{"compound": "Sr2RuTiO6", "space_group": "P4/mmm", "system": "+1.6% biaxial strain in the (001) plane", "method": "MACE-MPA-0 (machine-learned potential)", "energy relative to the unstrained cell [meV/atom]": 5.153, "mean in-plane stress, positive in tension [GPa]": 4.015}
{"compound": "Pb2STe", "space_group": "C2/m, #12", "system": "+3% uniaxial strain along [001], other dimensions held", "method": "PET-OMat-S (machine-learned potential)", "energy relative to the unstrained cell [meV/atom]": 6.038, "uniaxial stress, positive in tension [GPa]": 2.002}
{"compound": "cubic Rb2MnF6", "system": "+1.6% biaxial strain in the (111) plane", "method": "PET-OMat-S+D3(BJ) (machine-learned potential)", "energy relative to the unstrained cell [meV/atom]": 0.766, "mean in-plane stress, positive in tension [GPa]": 0.431}
{"compound": "MnNi3O4", "space_group": "P2/m", "system": "+2% biaxial strain in the (001) plane, other dimensions held", "method": "rigid-ion Morse (force field)", "energy relative to the unstrained cell [meV/atom]": 9.062, "mean in-plane stress, positive in tension [GPa]": 7.079}
{"compound": "galena (PbS)", "system": "+2.4% shear strain between [001] and [110]", "method": "PET-MAD-S 1.6 (machine-learned potential)", "energy relative to the unstrained cell [meV/atom]": 0.746, "shear stress [GPa]": 0.385}
{"compound": "InTe", "space_group": "P6_3/mmc, #194", "system": "+0.8% uniaxial strain along [11-20]", "method": "CHGNet 0.3.0+D3(BJ) (machine-learned potential)", "energy relative to the unstrained cell [meV/atom]": 0.005, "uniaxial stress, positive in tension [GPa]": 0.005}
{"compound": "Ta3NbO10", "space_group": "Pm, #6", "system": "+1% uniaxial strain along [001]", "method": "PET-OMat-S (machine-learned potential)", "energy relative to the unstrained cell [meV/atom]": 0.961, "uniaxial stress, positive in tension [GPa]": 2.182}
{"compound": "In3NP2", "space_group": "Pm, #6", "system": "-2.4% biaxial strain in the (001) plane", "method": "DFT-r2SCAN", "energy relative to the unstrained cell [meV/atom]": 13.88, "mean in-plane stress, positive in tension [GPa]": -4.274}
{"compound": "Ga3P2N", "space_group": "Cc, #9", "system": "-1.6% uniaxial strain along [010]", "method": "SevenNet-l3i5 (machine-learned potential)", "energy relative to the unstrained cell [meV/atom]": 1.492, "uniaxial stress, positive in tension [GPa]": -1.720}
{"compound": "HfTi3O8", "space_group": "Cmmm, #65", "system": "-1% biaxial strain in the (001) plane", "method": "GFN1-xTB (tight binding)", "energy relative to the unstrained cell [meV/atom]": 1.705, "mean in-plane stress, positive in tension [GPa]": -2.842}
{"compound": "MgFeClBr3", "system": "2D slab, +1% uniaxial strain in its plane, at right angles to a shortest lattice vector", "method": "PET-OMat-S (machine-learned potential)", "energy relative to the unstrained cell [meV/atom]": 0.403, "uniaxial stress, positive in tension [N/m]": 0.310}
{"compound": "BaSr2Cl6", "space_group": "P-6", "system": "-3% biaxial strain in the (0001) plane", "method": "PET-OMat-S (machine-learned potential)", "energy relative to the unstrained cell [meV/atom]": 10.57, "mean in-plane stress, positive in tension [GPa]": -2.126}
{"compound": "Ba2YCu3O8", "space_group": "P4/mmm, #123", "system": "-2% biaxial strain in the (001) plane", "method": "DFT-r2SCAN", "remark": "doubtful", "energy relative to the unstrained cell [meV/atom]": 11.33}
{"compound": "Sn4SSe2Te", "space_group": "Pmm2, #25", "system": "+1% biaxial strain in the (001) plane", "method": "PET-MAD-S 1.6 (machine-learned potential)", "energy relative to the unstrained cell [meV/atom]": 1.362, "mean in-plane stress, positive in tension [GPa]": 0.735}
{"compound": "Sn2S3Te", "space_group": "Ima2, #46", "system": "+4.5% shear strain between [100] and [001]", "method": "MACE-MPA-0 (machine-learned potential)", "energy relative to the unstrained cell [meV/atom]": 2.500, "shear stress [GPa]": 0.646}
{"compound": "InGa3As4", "space_group": "Cm, #8", "system": "+1.6% biaxial strain in the (100) plane", "method": "PET-OMat-S+D3(BJ) (machine-learned potential)", "energy relative to the unstrained cell [meV/atom]": 5.216, "mean in-plane stress, positive in tension [GPa]": 2.100}
{"compound": "Li2CdSnS4", "space_group": "Pmn21", "system": "+2.4% biaxial strain in the (001) plane", "method": "DFT-r2SCAN", "energy relative to the unstrained cell [meV/atom]": 6.123, "mean in-plane stress, positive in tension [GPa]": 1.725}
{"compound": "LiBS2", "space_group": "P3m1, #156", "system": "+2% uniaxial strain along [0001]", "method": "SevenNet-l3i5 (machine-learned potential)", "energy relative to the unstrained cell [meV/atom]": 2.481, "uniaxial stress, positive in tension [GPa]": 2.616}
{"compound": "EuBaHfTiO6", "space_group": "F-43m, #216", "system": "-3% biaxial strain in the (001) plane", "method": "CHGNet 0.3.0+D3(BJ) (machine-learned potential)", "energy relative to the unstrained cell [meV/atom]": 27.23, "mean in-plane stress, positive in tension [GPa]": -12.02}
{"compound": "Cu2AlGaO4", "space_group": "P-3m1, #164", "system": "-0.8% biaxial strain in the (10-10) plane", "method": "DFT-PBE", "energy relative to the unstrained cell [meV/atom]": 1.928, "mean in-plane stress, positive in tension [GPa]": -3.316}
{"compound": "Ti3VO8", "space_group": "P-4m2, #115", "system": "-3% uniaxial strain along [001]", "method": "MACE-MPA-0 (machine-learned potential)", "energy relative to the unstrained cell [meV/atom]": 3.873, "uniaxial stress, positive in tension [GPa]": -3.569}
{"compound": "CdZn5O6", "space_group": "P3m1, #156", "system": "+1% biaxial strain in the (0001) plane, other dimensions held", "method": "MACE-MPA-0 (machine-learned potential)", "energy relative to the unstrained cell [meV/atom]": 2.057, "mean in-plane stress, positive in tension [GPa]": 2.462}
{"compound": "chalcopyrite ZnGeAs2", "system": "-2% uniaxial strain along [001]", "method": "DFT-PBE", "energy relative to the unstrained cell [meV/atom]": 1.972, "uniaxial stress, positive in tension [GPa]": -1.298}
{"compound": "FeSe", "system": "2D slab, +2% uniaxial strain along a shortest lattice vector, other dimensions held", "method": "MACE-MPA-0 (machine-learned potential)", "energy relative to the unstrained cell [meV/atom]": 1.501, "uniaxial stress, positive in tension [N/m]": 0.730}